First-principles data

Crystal & Space group & Case & Functional & Result \\
\hline
SrInAs & P3m1 & - & WC & lowest Γ-point phonon frequency excluding acoustic modes (imaginary reported as negative) 104.8 cm⁻¹ \\
AuCd$_2$AlSe$_4$ & I-42m, No. 121 & - & PET-MAD-S 1.6 (machine-learned potential) & lowest Γ-point phonon frequency excluding acoustic modes (imaginary reported as negative) -36.75 cm⁻¹ \\
GaB$_2$N$_2$P & I-4m2, No. 119 & at 3 GPa & r2SCAN meta-GGA & lowest Γ-point phonon frequency excluding acoustic modes (imaginary reported as negative) 212.1 cm⁻¹; isotropic average of the lattice thermal conductivity tensor at room temperature 41.51 W/mK; phonon thermal conductivity perpendicular to the c-axis at room temperature 48.19 W/mK; average lattice thermal conductivity of the isotopically pure crystal at room temperature 44.08 W/mK \\
MgY$_2$O$_4$ & Cmcm, No. 63 & - & DFT (PBEsol) & lowest Γ-point phonon frequency excluding acoustic modes (imaginary reported as negative) -108.7 cm⁻¹; mean high-frequency relative permittivity 4.223; mean long-wavelength refractive index 2.055 \\
TiRu$_2$CN$_2$ & P-3m1, No. 164 & - & DFT (PBEsol) & lowest Γ-point phonon frequency excluding acoustic modes (imaginary reported as negative) -299.2 cm⁻¹ \\
TiSnPtTe$_6$ & P3m1, No. 156 & - & rVV10 & lowest Γ-point phonon frequency excluding acoustic modes (imaginary reported as negative) 19.95 cm⁻¹ \\
AlB$_5$P$_5$As & Pm, No. 6 & - & r2SCAN meta-GGA & lowest Γ-point phonon frequency excluding acoustic modes (imaginary reported as negative) 68.95 cm⁻¹ \\
Na$_3$ZnF$_6$ & R3, No. 146 & - & SevenNet-l3i5 (machine-learned potential) & lowest Γ-point phonon frequency excluding acoustic modes (imaginary reported as negative) 103.1 cm⁻¹ \\